DFT results

- MgPbSnS3 (magnesium lead tin sulfide) [P3m1, no. 156], Ag-on-Sn substitution (Ag_Sn) (site 1 of 2), substitution level 1/8: DFT (r2SCAN) energy of substitution 0.29 eV
- ZnSiO3 [Ibam, no. 72], Bi-on-Si substitution (Bi_Si), substitution level 1/8: r²SCAN+rVV10 energy of substitution 7.33 eV
- MgCd5S6 (magnesium cadmium sulfide) [P3m1, no. 156], Te-on-S substitution (Te_S) (site 2 of 6), substitution level 1/18: DFT (PBEsol) energy of substitution 0.79 eV
- GeS2 [I-42d, no. 122], Cd-on-Ge substitution (Cd_Ge), substitution level 1/10: N12 (remark: doubtful: it includes the strain energy of another functional's geometry) energy of substitution 2.79 eV
- Ag2GeS3 [Cmc21], Br substituting for S (next to 1 Ge), 1 in 24: AM05 (remark: doubtful: it includes the strain energy of another functional's geometry) energy of substitution 0.33 eV
- HfAuAg intermetallic [P4/nmm, no. 129], Ni-on-Au substitution (Ni_Au), substitution level 1/8: DFT (r2SCAN) energy of substitution 0.75 eV
- LaGaSbBi [P21], Ge substituting for Bi, 1 in 8: PET-OMat-S (machine-learned potential) energy of substitution 0.35 eV
- Sb4Te3 [R-3m, no. 166], Y-on-Sb substitution (Y_Sb) (6-fold site), substitution level 1/16: optB86b-vdW (remark: doubtful: it includes the strain energy of another functional's geometry) energy of substitution -2.93 eV
- Hg3Zn2Te5 [Cm], Cl substituting for Te (site 4 of 5), 1 in 15: hybrid DFT (HSE06) (remark: doubtful) energy of substitution 0.56 eV
- Mg3CdS4 (magnesium cadmium sulfide) [P-43m, no. 215], Cl-on-S substitution (Cl_S), substitution level 1/16: hybrid DFT (HSE06) energy of substitution 1.69 eV
- TaWSSe3 [P3m1], Sc substituting for W (next to 6 Se), 1 in 6: DFT (r2SCAN) (remark: doubtful: it includes the strain energy of another functional's geometry) energy of substitution -1.03 eV
- Ca2Cu4GeAs3 [C222], Sb substituting for As (4-fold site), 1 in 9: hybrid DFT (HSE06) energy of substitution 0.25 eV
- Ba2PdCu3Sb4 (barium palladium copper antimonide) [C222, no. 21], Ge-on-Sb substitution (Ge_Sb) (site 2 of 3), substitution level 1/12: hybrid DFT (HSE06) (remark: doubtful: it includes the strain energy of another functional's geometry) energy of substitution 0.56 eV
- Hf3Zr3CN3 [P1, no. 1], Sn-on-Zr substitution (Sn_Zr) (next to 2 C and 4 N), substitution level 1/9: r²SCAN+SOC (remark: doubtful: it includes the strain energy of another functional's geometry) energy of substitution 5.81 eV
- YPdZnGe2 (yttrium palladium zinc germanide) [I-4m2, no. 119], Li-on-Pd substitution (Li_Pd), substitution level 1/5: DFT (r2SCAN) energy of substitution 0.56 eV
- PtCuZn3 intermetallic [C2/c, no. 15], Cd-on-Cu substitution (Cd_Cu), substitution level 1/6: r²SCAN+SOC (remark: doubtful: it includes the strain energy of another functional's geometry) energy of substitution 0.55 eV
- WMn2Si (tungsten manganese silicide) [Fm-3m, no. 225], Ta-on-W substitution (Ta_W), substitution level 1/8: DFT (PBEsol) energy of substitution -0.51 eV
- Hf4C2SbTe [P-6m2, no. 187], Si-on-Sb substitution (Si_Sb), substitution level 1/4: DFT (r2SCAN) energy of substitution 0.44 eV
- VMoSb4 [Cm], As substituting for Sb (next to 2 Mo, 3 Sb and 1 V), 1 in 24: hybrid DFT (HSE06) energy of substitution -0.42 eV
- HfSnS2Se2 [P-3m1, no. 164], Sb-on-Sn substitution (Sb_Sn), substitution level 1/4: HSE06+D3(BJ) (remark: doubtful: it includes the strain energy of another functional's geometry) energy of substitution 1.36 eV
- Nb5S4 (niobium sulfide) [I4/m, no. 87], Cl-on-S substitution (Cl_S), substitution level 1/12: DFT (PBEsol) energy of substitution 1.48 eV
- Cu2ZnSiSe4 [Pmn21], In substituting for Zn, 1 in 4: hybrid DFT (HSE06) (remark: doubtful: it includes the strain energy of another functional's geometry) energy of substitution 1.60 eV
- InAlP2 (indium aluminum phosphide) [I-42d, no. 122], Zn-on-In substitution (Zn_In), substitution level 1/8: hybrid DFT (HSE06) (remark: doubtful: it includes the strain energy of another functional's geometry) energy of substitution 1.30 eV
- Ga2Al2As3Sb [P3m1, no. 156], Si-on-Al substitution (Si_Al) (site 2 of 2), substitution level 1/8: r²SCAN+rVV10 energy of substitution 1.94 eV